Computed values

At the LAK with a full core hole on r2SCAN geometries level, an O atom (neighbours Ga at 1.88 Å (which has 4 O), Ga at 1.93 Å (4 O), In at 2.13 Å (6 O); 1.45 Å from the defect) at an O vacancy (charge +2; the missing O was bonded to 1 In and 2 Ga; nearest metals Ga at 1.7 Å, In at 2.3 Å, Ga at 2.9 Å, Ga at 3.0 Å and In at 3.5 Å) in amorphous In-Ga-Zn oxide (In:Ga:Zn = 3:2:1) (1 eV broadening, energy scale calibrated to ZnO's measured peak) (remark: such values missed their lab check; a learned potential made the glass) shows a X-ray absorption onset E$_{onset}$ at the O K edge (0.25 Mb criterion) of 532.20 eV, a normalized first moment of the O K-edge XAS spectrum over 528–548 eV of 538.19 eV, an O K-edge XANES peak energy (peak 1 of 3) of 534.4 eV, an energy of the 2nd of 3 peaks in the O K-edge XANES of 537.9 eV and an energy position of peak 3 of 3 in the O K-edge absorption spectrum of 545.4 eV. According to r2SCAN with half a core hole, an O atom (neighbours Ga at 1.83 Å (which has 4 O), Ga at 1.87 Å (5 O), In at 2.06 Å (6 O)) in amorphous InGaZnO_x (In/Ga/Zn molar ratio 2/3/1) (sample 3, generated by quenching, no defect introduced, smeared by 1 eV, energy axis anchored to the peak position measured for ZnO) (remark: such values missed their lab check; a learned potential made the glass) has a X-ray absorption onset E$_{onset}$ at the O K edge (0.25 Mb criterion) of 532.71 eV, a normalized first moment of the O K-edge XAS spectrum over 528–548 eV of 539.36 eV, an O K-edge XANES peak energy (peak 1 of 4) of 534.9 eV, an energy of the 2nd of 4 peaks in the O K-edge XANES of 538.5 eV, an energy position of peak 3 of 4 in the O K-edge absorption spectrum of 541.0 eV and an O K-edge XANES peak energy (peak 4 of 4) of 545.4 eV. According to LAK with a full core hole on r2SCAN geometries, an O atom (neighbours Ga at 1.92 Å (which has 4 O), Zn at 2.16 Å (4 O), In at 2.16 Å (6 O), In at 2.23 Å (5 O); 1.53 Å from the defect) at an O vacancy (charge +2; the missing O was bonded to 1 In and 2 Ga; nearest metals Ga at 2.0 Å, In at 2.1 Å, In at 2.8 Å, Ga at 3.0 Å and Ga at 3.1 Å) in amorphous InGaZnO4 (cooled at 270 K/ps) (1 eV broadening, energy scale calibrated to ZnO's measured peak) (remark: such values missed their lab check; a learned potential made the glass) has a X-ray absorption onset E$_{onset}$ at the O K edge (0.25 Mb criterion) of 532.18 eV, a normalized first moment of the O K-edge XAS spectrum over 528–548 eV of 537.99 eV, an O K-edge XANES peak energy (peak 1 of 2) of 533.8 eV and an energy of the 2nd of 2 peaks in the O K-edge XANES of 537.5 eV. According to LAK with a full core hole on r2SCAN geometries, an O atom (neighbours Ga at 1.85 Å (which has 4 O), Ga at 1.87 Å (4 O), Ga at 1.91 Å (5 O); 2.41 Å from the defect) at an O vacancy (charge +2; the missing O was bonded to 1 In and 3 Ga; nearest metals Ga at 2.1 Å, Ga at 2.2 Å, Ga at 2.3 Å, In at 2.5 Å and Ga at 3.1 Å) in amorphous InGaZnO_x (In/Ga/Zn molar ratio 1/4/1) (smeared by 1 eV, energy axis anchored to the peak position measured for ZnO) (remark: such values missed their lab check; a learned potential made the glass; includes a lasting rearrangement of the glass) has a X-ray absorption onset E$_{onset}$ at the O K edge (0.25 Mb criterion) of 532.80 eV, a normalized first moment of the O K-edge XAS spectrum over 528–548 eV of 538.89 eV, an O K-edge XANES peak energy (peak 1 of 2) of 534.9 eV and an energy of the 2nd of 2 peaks in the O K-edge XANES of 538.1 eV.